First-principles data

We ran r²SCAN on a neutral Al vacancy in Zr3Al3C5 (P63/mmc) (site 4f at 1/3 2/3 0.18, Al-rich) and found that its unrelaxed formation energy is 5.52 eV and its change of net moment is 0.0 μB.